strained hBN:C [ε = (+2, +2)%, C_B at (-1,0), (-1,1), (0,0), (0,1) and C_N at (-1,-1), (-1,0), (0,-1), (0,0)] by PBE -> ZPL energy 1.682 eV, radiative decay time 6.82 ns, excited-to-ground-state difference in static dipole moment (Δμ) 8.36 D, excitation energy of the triplet state 1.43 eV